- ordered Sc0.5Ga0.5N (No. 10), +2.4% equibiaxial strain in (100): RS-DDH calculated electronic band gap 2.1 eV